Simulation summary

TiN [Fm3̄m], densely packed B-step with triangular microfacets on the Ti termination of the (111) surface, not reconstructed, height of one monolayer; RPBE on rescaled PBEsol geometries (remark: not checked against measurements; the unreconstructed terrace may be unstable against steps; fitted to a few narrow terraces); step-step interaction coefficient A (energy per unit length A/w², terrace width w): 1184 meV Å
clean GaAs(001)-β2(2×4), reaction PH2C(CH3)3(g) → PHC(CH3)3* + H* (dissociative adsorption) at the two atoms of one dimer (bare As and bare As), top-dimer site, 2.55 nm² simulation cell; r²SCAN+rVV10 (remark: this method missed its lab check on barriers); transition state energy with respect to the isolated reactants: 0.41 eV; reverse barrier height with respect to an intermediate: 0.86 eV
Al(CH₃)₂ adsorbed on the Cl-precovered (7.8 nm⁻²), Al/Ir-terminated IrAl(110) surface, supercell area of 1.02 nm²; RPBE//rev-vdW-DF2 (remark: the same calculation in rev-vdW-DF2 missed its lab check on clean surfaces; it binds differently on the clean surface); adsorption energy relative to that on the clean surface (positive = destabilized): 0.15 eV
reaction Ni(dmap)2* → Ni(dmap)* + dmap* on Al/Ni-terminated NiAl(110) precovered with 7.3 CH3 per nm², 1.64 nm² cell, dmap: 1-dimethylamino-2-propoxide; RPBE//rev-vdW-DF2 (remark: the clean surface was searched harder than the layer; only an estimate, as no saddle converged; it binds differently on the clean surface; DFT didn't follow the whole path; the clean surface's value is doubtful); change in apparent activation energy relative to the clean surface, both measured from the gas phase: 2.87 eV